Simulation summary

AgInSeS (Pm, No. 6), superlattice with 1/1 periodicity
functional: r2SCAN meta-GGA
mean distance from Se to its 4 nearest neighbours: 2.648 Å
mean distance from S to its 4 nearest neighbours: 2.535 Å

ZrTiGe2O8 (P2/c, No. 13), superlattice with 2/2 periodicity
functional: MACE-MPA-0 (machine-learned potential)
volume: 11.6 Å³/atom

CrHfCN (Pmma, No. 51), superlattice with 2/2 periodicity
functional: GGA-PBEsol
magnetic moment: 0.55 μB/atom

Gd-Ti-Ir compound GdTi2Ir2 (I4/mmm, No. 139)
functional: MACE-MPA-0 (machine-learned potential)
elastic constant C44: 30.35 GPa
highest zone-centre vibration of the computed cell: 285.4 cm⁻¹
Poisson's ratio (Hill average): 0.380
longitudinal speed of sound in a polycrystal: 4.114 km/s
transverse speed of sound in a polycrystal: 1.812 km/s
elastic Debye temperature: 225.6 K

Pb4Cd2Se3S3 (Pmmn, No. 59), superlattice with 2/2 periodicity
functional: DFT-LDA
remark: doubtful: it includes the strain energy of another functional's geometry
formation energy: -0.59 eV/atom

BaCaPt4Bi2Sb2 (Pm), 1 + 1 superlattice
functional: PET-MAD-S 1.6 (machine-learned potential)
bulk modulus: 81 GPa

YLuLa6O2 (P4/mmm), 1 + 1 superlattice
functional: TASK
density of states within about 0.4 eV of the Fermi level: 0.780 states/eV per atom

Sc-Hf-Tl-In compound Sc4Hf2TlIn (P4/mmm, No. 123), superlattice with 2/2 periodicity
functional: GGA-PBEsol
volume: 22.1 Å³/atom

cerium iridium platinum silicide (Ce2IrPtSi2) (Imm2, No. 44), superlattice with 1/1 periodicity
functional: TM
volume: 20.0 Å³/atom

BaLi2Ga (R-3m)
functional: GGA-PBEsol
density of states within about 0.4 eV of the Fermi level: 0.721 states/eV per atom

Al-Ag compound AlAg (P-6m2, No. 187), superlattice with 3/3 periodicity
functional: EAM (force field)
bulk modulus: 93 GPa

calcium platinum antimonide (CaPt2Sb2) (P4/nmm, No. 129)
functional: PET-MAD-S 1.6 (machine-learned potential)
volume: 22.7 Å³/atom

cubic ZnSe
functional: TM
hole mass (harmonic mean over directions): 0.256 m_e
measured: hole mass 0.6 m_e (zincblende, 300 K)

magnesium aluminum boride (MgAlB4) (P6/mmm, No. 191), superlattice with 2/2 periodicity
functional: OFR2
volume: 9.0 Å³/atom

Rh-Sn-Pb compound Rh10SnPb (Cmmm, No. 65), superlattice with 2/2 periodicity
functional: PET-OMat-S (machine-learned potential)
formation energy: -0.04 eV/atom

barium lithium oxide (BaLi2O2) (I4_1/amd, No. 141)
functional: MS2
remark: doubtful: it includes the strain energy of another functional's geometry
formation energy: -2.07 eV/atom